{"compound": "Cr1 Cs1 S2", "space_group": "Immm", "method": "DFT (PBEsol)", "net magnetization [μB per atom]": 0.11}
{"compound": "Co3 Fe3 Pt2", "space_group": "Fmmm", "system": "-2.25% equibiaxial strain in (010)", "method": "hybrid DFT (HSE06)", "remark": "doubtful: the cells may be in different spin or electronic states, so their differences needn't come from the stated change", "net magnetization [μB per atom]": 1.97}
{"compound": "Sc2MnAgC", "space_group": "P4/mmm", "method": "PBEsol+SOC", "remark": "not the ground state", "net magnetization [μB per atom]": 0.28}
{"compound": "Co1 Mn3", "space_group": "P4/nmm", "method": "HISS", "net magnetization [μB per atom]": 3.17}
{"compound": "Co2 Li2 O6 Te1", "space_group": "C2/m", "method": "DFT (r2SCAN)", "net magnetization [μB per atom]": 0.55}
{"compound": "F2 Mn1 O2 Zn1", "space_group": "Cmmm", "method": "rVV10", "net magnetization [μB per atom]": 0.50}
{"compound": "Ag1 Co1 Pt4 Ru2", "space_group": "P4/mmm", "method": "HISS", "net magnetization [μB per atom]": 1.21}
{"compound": "Bi1 Er1 Zr1", "space_group": "P4/nmm", "system": "at a pressure of 1.5 GPa", "method": "DFT (r2SCAN)", "net magnetization [μB per atom]": 0.88}
{"compound": "Fe1 Hg1 La2 O6", "space_group": "R-3", "system": "in the La2FeZnO6 lattice", "method": "hybrid DFT (HSE06)", "remark": "doubtful: the run may have ended in a false, metastable or unconverged electronic or spin state", "net magnetization [μB per atom]": 0.20}
{"compound": "Fe1 Mn3 Pt2", "space_group": "P4/mmm", "method": "DFT (r2SCAN)", "net magnetization [μB per atom]": 2.45}
{"compound": "Al3 Co4 Ti1", "space_group": "I4/mmm", "system": "at a pressure of 12 GPa", "method": "DFT (PBEsol)", "net magnetization [μB per atom]": 0.05}
{"compound": "Fe2CoMn3", "space_group": "P2/m", "system": "at 4 GPa", "method": "DFT (PBEsol)", "net magnetization [μB per atom]": 0.00}
{"compound": "Ag1 Gd1 Se2", "space_group": "I41md", "method": "PBEsol+SOC", "net magnetization [μB per atom]": 1.74}
{"compound": "Sc4TiCd5", "space_group": "P4/mmm", "system": "-1% biaxial strain in the (110) plane", "method": "DFT (r2SCAN)", "net magnetization [μB per atom]": 0.16}
{"compound": "Fe3 Pd1", "space_group": "Immm", "method": "WC", "net magnetization [μB per atom]": 2.14}
{"compound": "Ca1 Ni5", "space_group": "P6/mmm", "system": "in the GdNi5 lattice", "method": "DFT (PBEsol)", "net magnetization [μB per atom]": 0.35}
{"compound": "Ba2 Pb1 Ru1 S6", "space_group": "P4/mmm", "system": "at a pressure of 1 GPa", "method": "hybrid DFT (HSE06)", "net magnetization [μB per atom]": 0.31}
{"compound": "CsCuIrCl6", "space_group": "P312", "method": "DFT (LDA)", "net magnetization [μB per atom]": 0.11}
{"compound": "CrAl5", "space_group": "P-62m", "method": "DFT (r2SCAN)", "net magnetization [μB per atom]": 0.23}
{"compound": "Be1 Mn3 Te4", "space_group": "P-4m2", "method": "DFT (PBEsol)", "remark": "not the ground state", "net magnetization [μB per atom]": 1.82}
{"compound": "Cl2 Cr1 O2 Tl1", "space_group": "Pmm2", "system": "alternating spin-up and spin-down (100) planes", "method": "r2SCAN+rVV10", "net magnetization [μB per atom]": 0.00}
{"compound": "Ba4 Cu1 F12 Zn1", "space_group": "C2/m", "method": "DFT (r2SCAN)", "net magnetization [μB per atom]": 0.06}
{"compound": "Br12 Cr1 Cs4 Ge1", "space_group": "R-3m", "system": "-3% uniaxial strain parallel to [0001]", "method": "N12", "net magnetization [μB per atom]": 0.12}
{"compound": "CmPd3", "space_group": "Pm-3m", "method": "rMS-RPBEl", "net magnetization [μB per atom]": 0.00}